Calculated properties

Zr<sub>6</sub>GeSb<sub>2</sub> (P-6) / GGA-PBEsol / DOS within ~0.4 eV of E<sub>F</sub> 0.628 states/eV per atom / energy difference ΔE with respect to the P-62m arrangement having 50% dissimilar-atom pairs 72.34 meV/atom